First-principles data

HSE06 on r2SCAN+rVV10 geometries predicts that Gd,Ta-codoped polar orthorhombic Hf<sub>0.5</sub>Zr<sub>0.5</sub>O<sub>2</sub> (Pca2₁) with 3.12% Gd and 3.12% Ta on the cation sites (unstressed, a single quasi-random Hf<sub>15</sub>Zr<sub>15</sub>GdTaO<sub>64</sub> supercell, uniform P reversal in which polar and spacer layers trade places) (remark: another path to the same state is lower; 4f levels left out) has a computed band gap (at the transition state) of 5.8 eV.
r2SCAN on r2SCAN+rVV10 geometries gives a C atom (bonded to 3 H and N; one of 6 alike) of intact adsorbed ZrCp(NMe2)3 on amorphous Si<sub>3</sub>N<sub>4</sub> with NH<sub>2</sub> and NH surface densities of 4.3 and 4.3 nm⁻², respectively (adsorbed at an areal density of 0.86/nm²) (remark: one small patch, and a learned potential made the glass; the surface is metastable, as it has a lower form; partly dissociated, with a bond stretched by over 18%; a bond of the surface opens) a Bader charge of C (ground state) of 0.32 e, a Bader charge of C (with the core hole, counting its charge) of -0.75 e, an adsorbate's gain of Bader electrons with the core hole (which overstates the charge transfer) of 0.11 and a range of the initial-state C 1s shifts over the like atoms (highest less lowest) of 0.31 eV.
rev-vdW-DF2//r2SCAN+rVV10 predicts that MoO2Cl2 adsorbed on amorphous HfO<sub>2</sub> with 6.7 OH/nm² (supercell area of 1.19 nm²) (remark: not checked against measurements; one patch of a glass that a learned potential made) has a molecular adsorption energy (negative if bound) of -1.50 eV.
HSE06-D3(BJ)//r2SCAN+rVV10 predicts that the reaction Hacac → acac* + H* (by O-H scission; Hacac = acetylacetone (enol)) on hydroxylated (-111) surface of monoclinic ZrO<sub>2</sub>, with 4.5 bridging OH groups per nm² (supercell area of 1.33 nm²) (remark: not checked against measurements) has a reaction energy (from the separated reactants to the adsorbed products) of -1.79 eV.
r2SCAN with semicore states predicts that an O atom (bonded to 1 In, 2 Ga and 1 Zn at 1.90 to 2.27 Å) in a-InGaZnO<sub>4</sub> (low density, 5.24 g/cc) (defect-free quenched configuration #6) (remark: such values missed their lab check; a learned potential made the glass) has a quadrupole coupling C_Q of ¹⁷O of -3.33 MHz.
r2SCAN with half a core hole gives an O atom (neighbours Ga at 1.87 Å (which has 4 O), Zn at 1.92 Å (4 O), In at 2.10 Å (5 O), Zn at 2.31 Å (4 O)) in amorphous mixed oxide of indium, gallium and zinc in the atomic proportions 3:1:1 (no defects, quench #3, broadening = 1 eV, energy calibrated to expt. ZnO peak) (remark: not checked against measurements; a learned potential made the glass) a peak cross-section of the O K-edge absorption (1st of 3 peaks) of 1.27 Mb, a peak cross-section of the O K-edge absorption (2nd of 3 peaks) of 1.06 Mb and a peak cross-section of the O K-edge absorption (3rd of 3 peaks) of 0.51 Mb.
harmonic transition-state theory on optB88-vdW//rev-vdW-DF2 gives the reaction AlH2(N(CH3)3)* → AlH(N(CH3)3)* + H* on Rh(111) (remark: the same calculation in rev-vdW-DF2 missed its lab check on barriers) a log10 of the backward rate constant in s⁻¹ (300 °C, per site at unit coverages) of 12.6.
LAK with a full core hole on r2SCAN geometries predicts that an O atom (neighbours Ga at 1.82 Å (which has 4 O), Zn at 1.92 Å (4 O), Zn at 1.95 Å (3 O); 3.47 Å from the defect) at an O vacancy (charge 0; the missing O was bonded to 2 In and 2 Zn; nearest metals Zn at 1.7 Å, In at 2.2 Å, In at 2.6 Å, Zn at 3.0 Å and Ga at 3.1 Å) in amorphous mixed oxide of indium, gallium and zinc in the atomic proportions 1:1:2 (broadening of 1 eV, energy axis shifted so the ZnO peak matches experiment) (remark: not checked against measurements; a learned potential made the glass) has a peak cross-section of the O K-edge absorption (1st of 2 peaks) of 0.83 Mb and a peak cross-section of the O K-edge absorption (2nd of 2 peaks) of 1.00 Mb.